DFT results

* hydroxylated α-cristobalite SiO2(101) (single silanols, 4.9 OH/nm²), reaction In-O-H* + InMe3 → In-O-InMe2* + CH4 (next cycle's ligand exchange; following O-H* + InMe3 → O-InMe2* + CH4 and then O-InMe2* + H2O → O-InMe(OH)* + CH4 and then O-InMe(OH)* + H2O → O-In(OH)2* + CH4; the grafted In is bonded to one O and one OH of the surface), 1.63 nm² cell: HSE06-D3(BJ)//r²SCAN+rVV10 (remark: r2SCAN+rVV10 missed its lab check on barriers; other bonds change too; the reference surface relaxed to a lower form; the starting fragment isn't quite the equation's) E_a,rev (from adsorbed products) 1.96 eV
* Ge2O≡Si• center near the interface of HfO2/SiO2 with Si0.75Ge0.25(001) coherently strained to Si, 0.4 Å into the Si0.75Ge0.25 from interface 4, the lower (001) face of Si0.75Ge0.25 against SiO2, total charge 0, reaction: Si• + HF → Si-F + H: LC-ωPBE (remark: one path at one site in one model; the released atom ends up bonded, not free; an end point may not be fully relaxed; more than one step, with one saddle converged; not checked against measurements) barrier height for the reverse reaction 2.80 eV
* (0001) surface of β-Si3N4 with 6.0 NH2 nm⁻² and 6.0 NH nm⁻², etch step (*N)SiF3 + HCl(g) + H2O(g) → *NH + H2O(g) + SiClF3(g) (HCl breaking the last Si-N back bond, with H2O as the proton's relay; once the site has reacted with 2 HF; the site also has a dative bond), 1.50 nm² cell: r²SCAN+rVV10 (remark: this method missed its lab check on barriers; a higher saddle may lie on the way; other bonds change too; the by-product is still bonded; the reference surface relaxed to a lower form; the saddle covers only a later part of the step; the saddle covers only part of the step) E_a,rev (from the adsorbed products) 1.01 eV
* Si dangling bond back-bonded to three Si atoms near the HfO2/Si(001) interface, 0.6 Å into the Si from interface 1, the upper (001) face of Si against HfO2, total charge 0, reaction: Si-H + HF → Si-F + H2: HSE (remark: one path at one site in one model; an end point may not be fully relaxed; more than one step, with one saddle converged; the path dips below its end; not checked against measurements) barrier height for the reverse reaction 1.71 eV